DFT results

Compound; Space group; Case; Method; Remark; Result
wurtzite CdSe; -; -; DFT-PBEsol; without LO-TO splitting; highest optical phonon frequency at Γ 185 1/cm
IrMnS4; P21/c; -; DFT (LDA); -; cell volume per atom 13.7 Å3/atom
Sc2GaN3; P-3m1; on the lattice of Sc2AlN3; SevenNet-0 (machine-learned potential); -; bulk modulus K 254 GPa
Ge5Si7; #156; ε_[1-100] = +1%, uniaxial; PET-OMAD-S (machine-learned potential); -; cell volume per atom 21.1 Å3/atom